First-principles data

Compound & Symmetry & System & Functional & Remark & Result \\
\hline
K₂Ce₂US₆ & C2/m & - & r2SCAN+rVV10 & - & heat of formation -2.02 eV atom⁻¹ \\
ErAgS₂ & I4₁md & - & DFT-r2SCAN & 4f levels left out & linear pressure coefficient of Eg 8.3 meV/GPa; theoretical slope of Eg versus the natural logarithm of volume -0.57 eV; bulk modulus under hydrostatic loading 68.9 GPa \\
K₃BAs₂ & C2/c & - & r2SCAN+rVV10 & - & average atomic basin volume of potassium from Bader analysis 23.5 Å3; average atomic basin volume of boron from Bader analysis 16.5 Å3; average atomic basin volume of arsenic from Bader analysis 46.7 Å3 \\
La₂Rh₅Ga₂Sn & P4/mbm & 119Sn Mössbauer spectroscopy & DFT-r2SCAN & - & Sn IS vs. CaSnO₃ or SnO₂ 1.53 mm/s; electric quadrupole splitting at the tin nucleus -0.71 mm/s; EFG tensor eigenvalue Vzz for Sn 8.53 ×10²¹ V/m²; Sn quadrupolar asymmetry parameter ηQ 0.00 \\
Sc₆RuGa₅ & Cmmm & - & DFT-r2SCAN & - & average atomic basin volume of scandium from Bader analysis 11.6 Å3; average atomic basin volume of ruthenium from Bader analysis 26.8 Å3; average atomic basin volume of gallium from Bader analysis 24.2 Å3 \\
LiPbI3 & P21/m & - & DFT-HSE06 & - & theoretical minimum vertical gap between the valence and conduction bands 3.43 eV; theoretical band-gap energy (incl. SOC) 2.53 eV; theoretical smallest same-k valence-to-conduction gap with SOC 2.56 eV \\
CaLaPd₅Sn₂ & P4/mmm & - & DFT-r2SCAN & - & Drude plasma frequency 4.30 eV; root mean square (RMS) electron velocity on the Fermi surface 6.02 ×10⁵ m/s; ρλ 16.9 ×10⁻¹⁶ Ω m²; min. plasma freq. 3.57 eV; Drude plasma energy (maximum over directions) 4.62 eV; ρλ along the most favorable axis 14.5 ×10⁻¹⁶ Ω m² \\
TlLa₇Cl₁₂ & R3̄ & - & r2SCAN+rVV10 & - & heat of formation -2.29 eV atom⁻¹ \\
La₂Bi₄O₉ & C2 & - & DFT-r2SCAN & - & EFG tensor eigenvalue Vzz for La 4.77 ×10²¹ V/m²; La quadrupolar asymmetry parameter ηQ 0.57; La quadrupolar coupling magnitude 23.8 MHz; maximum lanthanum nuclear quadrupole resonance (NQR) frequency 4.92 MHz \\
Dy₂O₂Te & I4/mmm & - & r2SCAN shifted to the HSE06 gap & - & ordinary refractive index at 589 nm 2.80; RI at 589 nm (along c) 2.45 \\
CaAu8Bi3 & R3m & - & DFT-r2SCAN & - & reflectivity for light of wavelength 450 nm 58 %; reflectivity for light of wavelength 550 nm 59 %; reflectivity for light of wavelength 633 nm 61 %; reflectivity for light of wavelength 650 nm 61 % \\
AlAsS₃ & C2/m & - & r2SCAN+rVV10 & - & EFG tensor eigenvalue Vzz for Al 1.26 ×10²¹ V/m²; Al quadrupolar asymmetry parameter ηQ 0.19; Al quadrupolar coupling magnitude 4.47 MHz; maximum aluminum nuclear quadrupole resonance (NQR) frequency 1.33 MHz; EFG tensor eigenvalue Vzz for As -19.3 ×10²¹ V/m²; As quadrupolar asymmetry parameter ηQ 0.18 \\
Y2Cu4Zn3Al & P-4m2 & - & DFT-r2SCAN & - & interband contribution to ε2 at 3 eV 6.6; interband contribution to ε2 at 5 eV 6.5 \\
HgP₂ & P6₃/mmc & - & r2SCAN+rVV10 & - & hole effective mass in the ab plane 0.29 m_0; hole effective mass along c 0.15 m_0 \\
Rb3SmP2S8 & P21 & - & r2SCAN+rVV10 & 4f levels left out & energy above hull (E_hull) 0.0 meV per atom; density ρ 3.26 g cm⁻³ \\
Na₄GeS₄ & P4̄2₁c & - & DFT-r2SCAN & - & shortest Ge–S distance 2.23 Å; shortest Na–S distance 2.77 Å \\
PrAg₂Si₂ & I4/mmm & - & DFT-r2SCAN & metallic, and in good metals electrons carry most of the heat & bulk-to-shear modulus ratio 1.66; speed of sound (longitudinal) 5.07 km/s; shear wave velocity 2.93 km/s; Debye velocity 3.25 km/s; characteristic Debye temperature Θ 361 K; κph,min 0.84 W m⁻¹ K⁻¹ \\
CsSbBr₆ & C2/m & - & r2SCAN+rVV10 & - & Sb quadrupolar coupling magnitude 35.1 MHz; maximum antimony nuclear quadrupole resonance (NQR) frequency 10.5 MHz \\
ZnInAsSe & R3m & - & r2SCAN+rVV10 & - & linear pressure coefficient of Eg 51.0 meV/GPa; theoretical slope of Eg versus the natural logarithm of volume -3.13 eV; theoretical derivative of the smallest direct gap with respect to ln V -3.13 eV; bulk modulus under hydrostatic loading 61.5 GPa \\
Hf₃ZrC₂ & R3̄m & - & DFT-r2SCAN & - & volume per atom 16.6 Å³/atom \\
La₂NiBi & Pnma & - & r2SCAN+rVV10 & - & d ln μ/d ln V of the magnetic moment μ 1.56; bulk modulus under hydrostatic loading 52.6 GPa \\
CsAgBaBr₄ & P2₁/m & - & r2SCAN+rVV10 & - & average Bader charge of Cs 0.86 e; average Bader charge of Ag 0.39 e; average Bader charge of Ba 1.56 e; average Bader charge of Br -0.70 e \\
Zn3Sn2O7 & Cmc21 & - & r2SCAN shifted to the HSE06 gap & - & direct absorption onset at α = 1 μm⁻¹ 3.35 eV; theoretical energy difference ΔE (absorption onset minus band gap) 0.35 eV; direct absorption onset at α = 10 μm⁻¹ 4.24 eV; α at 589 nm (direct transitions only) 0.00 per μm; η_max of an ideal 0.5 μm thick solar cell (direct transitions only) 1.9 % \\
A15 Nb₃Ge & Pm3̄n & - & DFT-r2SCAN & - & Nb 4d electron count per atom (filled states) 4.3; normalized first moment of the occupied Nb 4d projected density of states about EF -1.90 eV; Ge 4s electron count per atom (filled states) 1.2; normalized first moment of the occupied Ge 4s projected density of states about EF -9.26 eV; Ge 4p electron count per atom (filled states) 2.9; normalized first moment of the occupied Ge 4p projected density of states about EF -3.33 eV \\